Q: What does r2SCAN+SOC give for the (11-20) surface plane of CePdSb in P6$_3$/mmc (d$_{slab}$ = 4.6 Å)?
A: The ionization energy is 4.11 eV.

Task: estimate the r2SCAN result for iridium-site iron in Zr$_3$IrRhAuZn$_3$ in P3 (1 in every 6 substituted).
Answer: length of lattice vector a 7.290 Å, cell length c 3.355 Å, average distance from the impurity site to the 9 nearest atoms 2.674 Å and change in average atomic volume -0.645 %

Q: What does PBEsol+DMFT give for LaCoBC in Cc?
A: The largest long-lived d-shell local moment in the paramagnetic state is 0.349 μ_B, the maximum instantaneous local moment of a d shell is 1.491 μ_B and the m*/m$_{band}$ is 1.495.

Task: estimate the HISS result for TiCrAs in P-62m.
Answer: calculated energy band gap 0.00 eV

Task: estimate the PBEsol result for Nb$_2$NiAl$_3$ in P6$_3$/mmc.
Answer: stiffness matrix element C33 313.2 GPa, stiffness matrix element C44 112.0 GPa, Voigt-Reuss-Hill Poisson ratio ν$_{VRH}$ 0.225, longitudinal wave velocity of the polycrystalline aggregate 7.188 km s⁻¹, transverse elastic wave velocity in the polycrystal 4.284 km s⁻¹ and Θ$_D$ (elastic) 577.8 K

Q: What does GAM give for neutral hydrogen in an interstitial position in YTi$_2$Rh$_2$ in I4/mmm (simulation box of 25 atoms)?
A: The N(E) within ~0.4 eV of E$_F$ is 0.925 states/eV per atom.

Q: What does HISS give for the (100) surface plane of K$_2$HOCl in P2$_1$/m (d$_{slab}$ = 12.1 Å)?
A: The calculated E$_g$^dir is 5.681 eV.

Q: What does r2SCAN give for a neutral Ga-on-Sc antisite in ScGa3Al2N6 in P-4m2 (48-atom cell, from the pure elements)?
A: The defect formation energy is 2.06 eV.